DFT (LDA) run on TiAu2 in P6/mmm finished: mean density of states in a window of roughly ±0.4 eV centred on EF = 0.724 states/eV per atom
HSE12s run on Ni2B in I4/mcm finished: mean density of states in a window of roughly ±0.4 eV centred on EF = 0.354 states/eV per atom
DFT-r2SCAN run on CrHf2Zn in P4/mmm finished: mean density of states in a window of roughly ±0.4 eV centred on EF = 1.027 states/eV per atom
optPBE-vdW run on Cu2In2PdPtZr2 in P-4m2, superlattice with a 1 + 1 repeat finished: mean density of states in a window of roughly ±0.4 eV centred on EF = 0.452 states/eV per atom